Calculated properties

| formula | space group | case | theory | remark | result |
|---|---|---|---|---|---|
| interstitial H near the interface of nitrided SiO2 on Si(110) | - | Δz = 9.4 Å into Si from interface 1, 2 Si bonded in the +1 state, 1 Si in the -1 state | hybrid DFT (HSE06) | one site in one model; a metastable level; this method missed its lab check | vertical charge transition level above the Si VBM (charge +1 → 0) 0.98 eV; energy gained by relaxing the defect in charge state 0 from the geometry of charge state +1 0.06 eV; vertical charge transition level above the Si VBM (charge 0 → +1) 0.85 eV; energy gained by relaxing the defect in charge state +1 from the geometry of charge state 0 0.06 eV; mass-weighted atomic displacement on charge capture or emission, ΔQ (+1/0) 1.1 amu^½ Å |
| Sr/Nb co-doped tetragonal ZrO2 (P42/nmc) with 6.25% Sr and 12.5% Nb on the cation sites | - | fully relaxed, single Zr26Nb4Sr2O64 SQS | r2SCAN+rVV10 | the tetragonal cell is distorted, and is tetragonal only on average | effective coordination of Nb atoms 5.2; average bond distance of Nb to its bonded neighbors 1.964 Å; effective coordination of Zr atoms 6.2; average bond distance of Zr to its bonded neighbors 2.136 Å; effective coordination of Sr atoms 7.8; average bond distance of Sr to its bonded neighbors 2.442 Å |
| substitutional Ga on the Si site near the interface of SiO2 on the polar faces of GaN | - | 3.8 Å into the amorphous SiO2 from interface 2, the N face, (000-1), of GaN against SiO2, at a site bonded to 4 O, Fermi level at the VBM of GaN, against α-Ga and Si | hybrid DFT (HSE06) | one site in one model; a hybrid's energy for a metal is a doubtful reference; not checked against measurements | E_f (q = -1) 5.93 eV |
| substitutional Ge on the Ga site near the interface of Si3N4 on the polar faces of GaN | - | depth 3.2 Å in the GaN, Ga-polar (0001) face against Si3N4, interface 1 | TASK | one site in one model; a metastable level in HSE06; the same calculation in HSE06 missed its lab check | (0/-1) charge transition level above the VBM of GaN 2.73 eV |
| the reaction Si3H8* + Br* → SiH3SiH2SiH2* + HBr* on Si-terminated Mo3Si(110) precovered with 7.4 Br per nm² | - | 1.35 nm² cell | optB88-vdW//rev-vdW-DF2 | the same calculation in rev-vdW-DF2 missed its lab check on clean surfaces' barriers; the barrier may be too high, as the path starts above the reactants' lowest state; the layer rearranges into a higher form than its reference, and a lower one may exist; it binds differently on the clean surface | ΔETS relative to the clean surface (gas-phase reference for both) 3.79 eV |
| a 2-atom Sb cluster on W(110), with half a layer of O in threefold hollows (2×1) | - | lowest form found, unreacted with the surface | RPBE | the same calculation in r2SCAN+rVV10 missed its lab check | Eb/n relative to isolated adatoms (positive = attractive) -0.04 eV; E_detach (one atom to an isolated adatom) -0.08 eV; E_bind per atom, free-atom reference (positive = stable) 2.62 eV |
| 4H-SiC | P63mc | Si on C's site next to Si on C's site, 4H polytype, charge +1, spin 1/2, on the hexagonal site of C and the hexagonal site of C, about Cs symmetry, nucleus: C with 4 Si at 1.81 to 1.92 Å, 3.21 Å from the atom with the most spin | hybrid DFT (HSE06) | - | A_iso(¹³C) 1.04 MHz; dipolar ¹³C hyperfine coupling constant T (A∥ = a_iso + 2T) 2.68 MHz; spin-up minus spin-down electron count in the atom's Voronoi cell 0.021 electrons; s-orbital spin population in the atom's PAW sphere 0.001 electrons; p contribution to the site's PAW-sphere spin magnetisation 0.012 electrons |
| gaseous Te(NHMe)2 | - | name: bis(methylamido)tellurium | binary-encounter-Bethe (BEB) theory on G0W0 levels//ωB97X-D3(BJ) | not checked against measurements | position of the maximum in the electron ionisation cross-section 66 eV |
| h-boron nitride | P6_3/mmc, No. 194 | Si replacing B adjacent to a B antisite on the N site, at the measured lattice, charge 0, spin 1/2, about Cs symmetry, nucleus: B with 2 B at 1.61 Å and 1 Si at 1.76 Å, part of the defect and with the most spin | PBEsol on HSE06 geometries | - | ¹¹B Fermi contact term A_iso 237 MHz; axial part b of the boron-11 hyperfine tensor (where A∥ = a + 2b) 20.9 MHz; ¹¹B quadrupolar coupling constant CQ 3.33 MHz; spin-up minus spin-down electron count in the atom's Voronoi cell 0.441 electrons |
| diamond cubic Si | Fd-3m | Sn on Si's site next to interstitial F, net spin 1 μB at charge 0 and 0 μB at charge -1, in a metastable form at charge 0 | DD-r2SCAN + one-dimensional multiphonon theory with HSE06 coupling | one charge is never the lowest (negative U); from an extrapolated curve; near or past the s-wave limit, so it only shows fast capture; such values missed their lab check badly, and real capture can be far faster | σp (direct multiphonon, 300 K, q = -1) 1.7e-13 cm² |
| CuAu-type InGaAs2 | - | Cr replacing Ga, spin magnetic moments of 3 and 4 μB in charge states 0 and -1, respectively | DD-r2SCAN + one-dimensional multiphonon theory with HSE06 coupling | other routes probably dominate; such values missed their lab check badly, and real capture can be far faster | direct multiphonon electron capture cross-section at 300 K, charge state 0 1.5e-22 cm² |
| a-In-Zn-O (cation ratio In:Zn = 1:2) | - | O atom (bonded to 2 In and 2 Zn; to 2 In and 3 Zn without the defect; 4.00 Å from the defect) at an O vacancy with one H 2.6 Å away (charge -1; as H on metal; the missing O was bonded to 2 In and 1 Zn; the metals nearest to the vacant site are Zn at 1.7 Å, In at 1.7 Å, In at 1.9 Å, In at 3.2 Å and Zn at 3.7 Å) | HSE06 on r2SCAN geometries | such values missed their lab check; a learned potential made the glass; metals trap two of the electrons, and in HSE06 such forms are almost never as stable as charge +1 | C_Q (e²qQ/h) of ¹⁷O 2.29 MHz |